orthorhombic Ba1 O4 Tm2 (space group Pnma, orthorhombic) | r²SCAN | volume: 15 Å³ per atom
ThCr2Si2-type LaCo2Si2 (space group I4/mmm, tetragonal) | r²SCAN | maximum atomic magnetic moment μ_max: 0.77 Bohr magnetons | magnetisation μ_0M: 0.00 T | magnitude of the spin polarisation P at the Fermi energy: 0.00 % | magnetic energy difference ΔE = E_other − E_FM (lowest-energy other order): -11 meV per magnetic atom